First-principles data

GAM predicts that the Mn_Co defect (site 1 of 7) in Ru3Rh4Co7 (P3m1) (14.3% Mn doping) has a density of states N(E) averaged over approximately EF ± 0.4 eV of 1.194 states/eV per atom, a spin polarization P close to the Fermi level of -16.69 %, a net spin magnetization integrated over the cell of 14.73 μ_B and a maximum local spin moment of 3.213 μ_B.
DFT-r2SCAN predicts that a neutral As vacancy (next to 4 Ga) in Ga3BNAs3 (P1) (32-atom cell) has a density of states N(E) averaged over approximately EF ± 0.4 eV of 0.162 states/eV per atom.
r2SCAN+rVV10 predicts that Pb substituting for Al in MgAu4Zn2Al (R-3m) (1 in 4) has a density of states N(E) averaged over approximately EF ± 0.4 eV of 0.250 states/eV per atom.
AM05 gives the Pd_Ni defect (site 1 of 3) in Ni3Fe (P4/nmm) (16.7% Pd doping) a density of states N(E) averaged over approximately EF ± 0.4 eV of 1.350 states/eV per atom, a spin polarization P close to the Fermi level of -49.37 %, a net spin magnetization integrated over the cell of 8.478 μ_B and a maximum local spin moment of 2.522 μ_B.
r2SCAN+SOC gives the Sn_In defect in Hf6PdIn2 (P-62m) (1 out of 6) a density of states N(E) averaged over approximately EF ± 0.4 eV of 0.813 states/eV per atom.
optB88-vdW gives TiV27Co4 (I4/mmm) a density of states N(E) averaged over approximately EF ± 0.4 eV of 1.363 states/eV per atom.
DFT-PBEsol gives the neutral Se_Na defect in NaPoSe2 (I41/amd) (32-atom host supercell) (remark: doubtful) a density of states N(E) averaged over approximately EF ± 0.4 eV of 0.255 states/eV per atom.
DFT-HSE06 predicts that Sr3Ta2TiO9 (P-3m1) has a density of states N(E) averaged over approximately EF ± 0.4 eV of 0.200 states/eV per atom.
optB86b-vdW gives Y2FeCo3Si4 (P-4m2) a density of states N(E) averaged over approximately EF ± 0.4 eV of 0.606 states/eV per atom.
DFT-r2SCAN predicts that the neutral Vac_V defect (site 4 of 4) in V8GaC4 (P-1) (26-atom host supercell) has a density of states N(E) averaged over approximately EF ± 0.4 eV of 0.664 states/eV per atom.
DFT-HSE06 predicts that ZrHfTa3Co (I4/mmm) has a density of states N(E) averaged over approximately EF ± 0.4 eV of 0.891 states/eV per atom.
DFT-r2SCAN predicts that the Br_Te defect (site 2 of 3) in HfPd2Te6 (P-3m1) (1 out of 24) has a density of states N(E) averaged over approximately EF ± 0.4 eV of 0.435 states/eV per atom.
DFT-r2SCAN predicts that Mg2Co3Ga (R-3m) has a density of states N(E) averaged over approximately EF ± 0.4 eV of 0.441 states/eV per atom, a spin polarization P close to the Fermi level of -26.54 % and a maximum local spin moment of 1.611 μ_B.
SOGGA predicts that Sr3LaTa2Fe2O12 (P1) has a density of states N(E) averaged over approximately EF ± 0.4 eV of 0.277 states/eV per atom, a spin polarization P close to the Fermi level of -99.21 % and a maximum local spin moment of 3.807 μ_B.
DFT-r2SCAN gives the Ru_Fe defect (next to 4 Fe and 8 Pd) in Fe3Pd4Ni (C2/m) (1 out of 12) a density of states N(E) averaged over approximately EF ± 0.4 eV of 0.671 states/eV per atom, a spin polarization P close to the Fermi level of -57.98 %, a net spin magnetization integrated over the cell of 45.95 μ_B and a maximum local spin moment of 3.484 μ_B.
DFT-HSE06 gives C40 vanadium disilicide a density of states N(E) averaged over approximately EF ± 0.4 eV of 0.313 states/eV per atom.
DFT-r2SCAN gives the Ni_Pt defect in Fe2Pt (Fd-3m) (1 out of 8) a density of states N(E) averaged over approximately EF ± 0.4 eV of 0.498 states/eV per atom, a spin polarization P close to the Fermi level of -48.55 %, a net spin magnetization integrated over the cell of 47.87 μ_B and a maximum local spin moment of 2.844 μ_B.
TM predicts that a neutral V vacancy (site 2 of 3) in V6WMo (P4/mmm) (32-atom cell) has a density of states N(E) averaged over approximately EF ± 0.4 eV of 1.367 states/eV per atom.
MS-PBEl gives Zr2VCo3 (R-3m) a density of states N(E) averaged over approximately EF ± 0.4 eV of 0.890 states/eV per atom.
DFT-r2SCAN predicts that the Te_Se defect in Ti5Se4 (I4/m) (1 out of 12) has a density of states N(E) averaged over approximately EF ± 0.4 eV of 0.752 states/eV per atom.
MS0 predicts that the Se_S defect (site 1 of 4) in ZrTaMo2S8 (P-6m2) (1 out of 32) has a density of states N(E) averaged over approximately EF ± 0.4 eV of 0.263 states/eV per atom.
DFT-HSE06 predicts that the Sn_Pd defect (site 2 of 2) in TiAl3-type Pd3In (I4/mmm) (1 out of 24) has a density of states N(E) averaged over approximately EF ± 0.4 eV of 0.279 states/eV per atom.
DFT-HSE06 gives PuIr3B2 (P6/mmm) (remark: doubtful: the cells may be in different spin or electronic states, so their differences needn't come from the stated change) a density of states N(E) averaged over approximately EF ± 0.4 eV of 0.257 states/eV per atom, a spin polarization P close to the Fermi level of 49.15 % and a maximum local spin moment of 4.978 μ_B.
DFT-PBEsol predicts that the neutral V_Ta defect in Ti5TaAl2C4 (P-3m1) (48-atom host supercell) has a density of states N(E) averaged over approximately EF ± 0.4 eV of 0.296 states/eV per atom.